DFT results

1. Cd3Se2Te in I-4m2: PBEsol (remark: doubtful: it relaxed to a cell whose proportions differ from the given one's by over 8%) bulk modulus 48 GPa
2. Y2RhZn6 in P-3m1: SevenNet-0 (machine-learned potential) bulk modulus 82 GPa
3. Sc5Co4Cu in P4/mmm: SevenNet-l3i5 (machine-learned potential) bulk modulus 114 GPa
4. HfZrV2S8 in C2/m: rVV10 bulk modulus 42 GPa
5. RuCu6Ni2 in Immm: PBEsol bulk modulus 192 GPa
6. Sr2Cu in Pnma: PBEsol bulk modulus 17 GPa
7. Ir3WO8 in Immm: PET-OMat-S (machine-learned potential) bulk modulus 254 GPa
8. CuNi2In in Cmcm: SevenNet-l3i5 (machine-learned potential) bulk modulus 141 GPa
9. LiMgRh2Zn2 in P1: PET-MAD-S 1.6 (machine-learned potential) bulk modulus 107 GPa
10. Ta4VMo in P4/mmm: PBEsol bulk modulus 218 GPa
11. KLaHf2O6 in C2/m: MACE-MPA-0+D3(BJ) (machine-learned potential) bulk modulus 84 GPa
12. AuAg3In8 in Pm-3m: SevenNet-0 (machine-learned potential) bulk modulus 43 GPa
13. SnPbSi4Ge6 in C2: r²SCAN bulk modulus 70 GPa
14. Rb3K2CuAs2 in R-3m: PBEsol bulk modulus 18 GPa
15. Zr3IrNi2Zn3 in P-62m: SevenNet-l3i5 (machine-learned potential) bulk modulus 129 GPa
16. Be3ZnTe3S in R3m: optPBE-vdW bulk modulus 58 GPa
17. CsRb3Br4F4 in Amm2: PET-MAD-S 1.6 (machine-learned potential) bulk modulus 22 GPa
18. InGa3Al4Sb7As in P1: PET-OMAD-S (machine-learned potential) bulk modulus 49 GPa
19. Li2TlAsSe3S in Cm: SevenNet-0 (machine-learned potential) (remark: doubtful: it relaxed to a cell whose proportions differ from the given one's by over 8%) bulk modulus 18 GPa
20. CuCoS2 in R-3m: MACE-MPA-0 (machine-learned potential) bulk modulus 81 GPa
21. Sc2TaC2 in C2/c: r²SCAN bulk modulus 149 GPa
22. KAgO2 in P2/m: PBEsol bulk modulus 51 GPa
23. CsRbAuCl in R3m: PET-OMAD-S (machine-learned potential) bulk modulus 13 GPa
24. ZnHgSeTe in C2: PET-OMAD-S (machine-learned potential) bulk modulus 47 GPa
25. La8Pd2Se2SO3 in C2/m: MACE-MPA-0 (machine-learned potential) bulk modulus 71 GPa
26. Ni2As in Fm-3m: PBEsol bulk modulus 172 GPa
27. TaNbSnTe6 in Cm: r2SCAN+rVV10 bulk modulus 31 GPa
28. Fe4Si5Ge3 in C2: r²SCAN bulk modulus 140 GPa
29. AlGa4N3As2 in P1: PET-OMat-S+D3(BJ) (machine-learned potential) bulk modulus 115 GPa
30. Li2ZnSi in F-43m: SevenNet-l3i5 (machine-learned potential) bulk modulus 56 GPa
31. KRb3CdP2 in R3m: r²SCAN bulk modulus 16 GPa
32. Tl4Ga4S6TeSe in Cm: PET-OMAD-S (machine-learned potential) bulk modulus 31 GPa